Formula, System, Theory, Remark, Impurity segregation energy at the most favourable site with respect to a substitutional lattice site in bulk NiSi₂ (negative = exothermic) [eV]
substitutional Ni at a Si site of the coincidence interface joining Si-terminated NiSi₂(111) to N-terminated TiN(111), "0.88 nm² per antisite atom, 7:12 surface unit cells, rotation angle 10.9°, misfit strains of -2.8% and -2.8% taken up by TiN", RPBE, "not checked against measurements; an idealized interface, with no sites tried inside the TiN", 0.34